First-principles data

- Mo1 Nb1 Pt2 Si6 W1 [P1, no. 1], P1 ordered phase, 100% dissimilar pairs: DFT-PBEsol energy per atom referenced to the Cm atomic arrangement 0.209 meV atom⁻¹
- In2AsP [Pmn21]: DFT-r2SCAN energy per atom referenced to the Cm atomic arrangement -0.835 meV atom⁻¹
- Al2 As1 Ga2 N2 P1 [Pm, no. 6]: TM (remark: doubtful: it includes the strain energy of another functional's geometry) energy per atom referenced to the Cm atomic arrangement -0.604 meV atom⁻¹
- Cd2 Hg2 S3 Se3 Zn2 [P1, no. 1], P1 ordered phase, 56% dissimilar pairs: Stillinger-Weber (force field) energy per atom referenced to the Cm atomic arrangement -0.214 meV atom⁻¹
- Cu2ZnGeS3Te [Cm], P1 order with 50% unlike pairs: DFT-PBEsol energy per atom referenced to the Cm atomic arrangement -0.007 meV atom⁻¹
- Cd1 Cs2 Se3 Sn1 Te1 [Cmc2_1, no. 36]: r²SCAN+D3(BJ)-ATM (remark: doubtful: it includes the strain energy of another functional's geometry) energy per atom referenced to the Cm atomic arrangement -4.679 meV atom⁻¹
- Au1 Lu1 Pd3 [P-1, no. 2]: vdW-DF-cx (remark: doubtful: it includes the strain energy of another functional's geometry) energy per atom referenced to the Cm atomic arrangement 10.75 meV atom⁻¹
- Mg2Y2Rh4SnSi3 [C2/m]: MACE-MPA-0 (machine-learned potential) energy per atom referenced to the Cm atomic arrangement 10.29 meV atom⁻¹
- ordered GaTe0.25S0.75 [C2/m, no. 12], P1 ordered phase, 50% dissimilar pairs: HSE06+D3(BJ) (remark: doubtful: it includes the strain energy of another functional's geometry) energy per atom referenced to the Cm atomic arrangement -13.57 meV atom⁻¹
- ordered Al0.25In0.75Se [Cm, no. 8], P1 ordered phase, 0% dissimilar pairs: r²SCAN0 (remark: doubtful: it includes the strain energy of another functional's geometry) energy per atom referenced to the Cm atomic arrangement 6.557 meV atom⁻¹
- Ge4SeS3 [Pm], Pm order with 50% unlike pairs: DFT (LDA) (remark: doubtful: it includes the strain energy of another functional's geometry) energy per atom referenced to the Cm atomic arrangement -2.364 meV atom⁻¹
- Al3 Ge1 Sc2 Si1 [P-1, no. 2], P-1 ordered phase, 0% dissimilar pairs: DFT (LDA) (remark: doubtful: it includes the strain energy of another functional's geometry) energy per atom referenced to the Cm atomic arrangement -1.753 meV atom⁻¹